Calculated properties

A 2D slab of MoSSe (+2% in-plane biaxial strain) was studied in PET-OMAD-S (machine-learned potential), where its softest optical mode frequency at q = 0 (negative if unstable) equals 200.1 cm-1.

Within MACE-MPA-0 (machine-learned potential), AsGa2P [Pmn21, no. 31] (+2% isotropic strain within the (001) plane) is found to have a softest optical mode frequency at q = 0 (negative if unstable) of 75.58 cm-1.

Within DFT-PBEsol, zinc-blende indium antimonide (+3% isotropic strain within the (001) plane) is found to have a softest optical mode frequency at q = 0 (negative if unstable) of 167.2 cm-1.

Within PET-OMat-S (machine-learned potential), the Ru-Rh-Al compound RuRhAl2 [P4/mmm, no. 123] is found to have a softest optical mode frequency at q = 0 (negative if unstable) of 136.7 cm-1.

Within MACE-MPA-0 (machine-learned potential), GeHfO3 [Amm2, no. 38] is found to have a softest optical mode frequency at q = 0 (negative if unstable) of -239.3 cm-1.

Within DFT-PBE, the Nb-Ta compound NbTa [P4/mmm, no. 123] is found to have a softest optical mode frequency at q = 0 (negative if unstable) of 115.5 cm-1.

the Pt-Cu compound Pt2Cu3 [I4/mmm, no. 139] was studied in EAM (force field), where its softest optical mode frequency at q = 0 (negative if unstable) equals 82.28 cm-1.

A 2D slab of SnS2 (tin disulfide) was studied in PW91, where its softest optical mode frequency at q = 0 (negative if unstable) equals 189.8 cm-1.

Zn2SSe [P3m1] (+1% biaxial strain in the (0001) plane) was studied in Stillinger-Weber (force field), where its softest optical mode frequency at q = 0 (negative if unstable) equals 97.93 cm-1.

Sn2GeGa [Cm] was studied in PBE+D3, where its softest optical mode frequency at q = 0 (negative if unstable) equals 53.04 cm-1.

Ga4N3P [Amm2, no. 38] was studied in GFN1-xTB (tight binding), where its softest optical mode frequency at q = 0 (negative if unstable) equals 61.55 cm-1.

Ge3O8Si [R-3, no. 148] (-2.4% isotropic strain within the (0001) plane) was studied in DFT-PBEsol, where its softest optical mode frequency at q = 0 (negative if unstable) equals 171.4 cm-1, its average electronic part of the relative permittivity equals 4.906, its mean long-wavelength refractive index equals 2.215 and its n_e − n_o equals 0.077.

Within DFT-PBE, cubic perovskite cesium calcium chloride [Pm-3m, no. 221] (-3% isotropic strain within the (110) plane) is found to have a softest optical mode frequency at q = 0 (negative if unstable) of 37.63 cm-1.

Within DFT-PBE, lanthanum niobium carbide (LaNbC2) [P4/mmm, no. 123] (in the unit cell of ScNbC2) is found to have a softest optical mode frequency at q = 0 (negative if unstable) of -369.8 cm-1.

In experiments on SiO2 (P3121), the electronic permittivity is 2.4 (α-quartz), the refractive index is 1.553 (quartz, at 589.3 nm, 293 K) and the size of the birefringence is 0.009 (quartz, approximate value). alpha-quartz silica was studied in DFT-PBEsol, where its softest optical mode frequency at q = 0 (negative if unstable) equals 121.8 cm-1, its average electronic part of the relative permittivity equals 2.482, its mean long-wavelength refractive index equals 1.575 and its n_e − n_o equals 0.009.

Within DFT-r2SCAN, A15 IrNb3 is found to have a softest optical mode frequency at q = 0 (negative if unstable) of 112.9 cm-1.

Within PET-OMat-S (machine-learned potential), In3SbP2 [I-4m2] is found to have a softest optical mode frequency at q = 0 (negative if unstable) of 45.12 cm-1.

CGeSi2 [P-4m2, no. 115] was studied in GFN1-xTB (tight binding), where its softest optical mode frequency at q = 0 (negative if unstable) equals 155.3 cm-1.

the Pb-Al compound PbAl2 [Immm, no. 71] was studied in PET-MAD-S 1.6 (machine-learned potential), where its softest optical mode frequency at q = 0 (negative if unstable) equals 45.07 cm-1.

Within DFT-PBEsol, the Th-Al compound Th3Al2 [P4/mbm, no. 127] (+1.5% isotropic strain within the (001) plane) is found to have a softest optical mode frequency at q = 0 (negative if unstable) of 37.08 cm-1.

Within DFT-PBEsol, trigonal Te [P3221] is found to have a softest optical mode frequency at q = 0 (negative if unstable) of 80.22 cm-1.

Within DFT-PBE, β-tin Si [I41/amd] (+2% biaxial strain in the (001) plane) is found to have a softest optical mode frequency at q = 0 (negative if unstable) of 117.2 cm-1.

Within rVV10, graphite (carbon) [P63/mmc, no. 194] is found to have a softest optical mode frequency at q = 0 (negative if unstable) of 40.92 cm-1.

calcite-type scandium borate was studied in DFT-PBEsol, where its softest optical mode frequency at q = 0 (negative if unstable) equals 174.2 cm-1.

Within DFT-PBE, InAlAsSb [Pmm2] (-1% biaxial strain in the (001) plane) is found to have a softest optical mode frequency at q = 0 (negative if unstable) of 56.30 cm-1.

indium gallium nitride (InGaN2) [Pmc21, no. 26] (uniaxial strain ε = +1.5% along [010]) was studied in DFT-PBEsol, where its softest optical mode frequency at q = 0 (negative if unstable) equals 87.01 cm-1.

Within DFT-PBEsol, RuO2 [P42/mnm] is found to have a softest optical mode frequency at q = 0 (negative if unstable) of 179.9 cm-1.

Within DFT-r2SCAN, scandium aluminum arsenide (ScAlAs2) [P3m1, no. 156] is found to have a softest optical mode frequency at q = 0 (negative if unstable) of 56.20 cm-1.

titanium hafnium vanadium nitride (Ti2Hf2VN5) [I4mm, no. 107] was studied in PET-OMat-S (machine-learned potential), where its softest optical mode frequency at q = 0 (negative if unstable) equals 81.03 cm-1.

Within DFT-PBE, SrPb2TeO6 [Fm-3m] is found to have a softest optical mode frequency at q = 0 (negative if unstable) of -188.9 cm-1.

tantalum niobium molybdenum carbide (TaNbMo2C2) [P3m1, no. 156] was studied in PET-OMat-S (machine-learned potential), where its softest optical mode frequency at q = 0 (negative if unstable) equals 62.38 cm-1.

Within EAM (force field), L12 FePt3 [Pm-3m] (remark: not the ground state) is found to have a softest optical mode frequency at q = 0 (negative if unstable) of 105.3 cm-1.